Calculated properties

Calculations on Bi₂AgO₄ in P4/ncc (at 600 K) with r2SCAN meta-GGA yield a lattice component of thermal conductivity (κ_l) of 2.0 W/m·K, a lattice thermal conductivity κ_pure of isotopically pure material of 2.0 W/m·K, a phonon thermal conductivity for a grain size of 100 nm of 1.7 W/m·K, a lattice thermal diffusivity α_L of 0.86 mm²/s, an isochoric heat capacity per unit volume of 2.35 MJ/(m³ K) and a mode-heat-capacity-weighted average anharmonic linewidth as a percentage of frequency of 6.4.
With r²SCAN+U, we obtain for TiGa₂CoO₆ in R3 (at 600 K) a lattice component of thermal conductivity (κ_l) of 3.7 W/m·K, a lattice thermal conductivity κ_pure of isotopically pure material of 3.8 W/m·K, a phonon thermal conductivity for a grain size of 100 nm of 3.1 W/m·K, a lattice thermal diffusivity α_L of 0.98 mm²/s, an isochoric heat capacity per unit volume of 3.83 MJ/(m³ K) and a mode-heat-capacity-weighted average anharmonic linewidth as a percentage of frequency of 6.1.
Calculations on CaCTeO₅ in Pbca (at 600 K) with r2SCAN meta-GGA yield a lattice component of thermal conductivity (κ_l) of 1.1 W/m·K, a lattice thermal conductivity κ_pure of isotopically pure material of 1.1 W/m·K, a phonon thermal conductivity for a grain size of 100 nm of 1.1 W/m·K, a lattice thermal diffusivity α_L of 0.40 mm²/s, an isochoric heat capacity per unit volume of 2.80 MJ/(m³ K) and a mode-heat-capacity-weighted average anharmonic linewidth as a percentage of frequency of 6.4.
With r2SCAN meta-GGA, we obtain for SrAl2Sb2O7 in R32 (at 600 K) a lattice thermal conductivity (κ_l) along [100] of 2.2 W/m·K, a κ_lat (b axis) of 2.2 W/m·K and a κ_ph ∥ c of 1.7 W/m·K.